Simulation summary

At the DFT-r2SCAN level, LiBa$_2$RuO$_6$ (Fm$\bar{3}$m) shows a formation energy from the elements of -2.08 eV atom⁻¹.
At the DFT-HSE06 level, Al4N3As (Pmm2) shows a formation energy from the elements of -1.00 eV atom⁻¹.
At the r2SCAN+rVV10 level, TiMoNi (I4mm) shows a formation energy from the elements of -0.10 eV atom⁻¹.
According to MS2, SrTa$_2$O$_6$ (strontium metatantalate) (P4/mmm) (remark: doubtful: it includes the strain energy of another functional's geometry) has a formation energy from the elements of -3.13 eV atom⁻¹.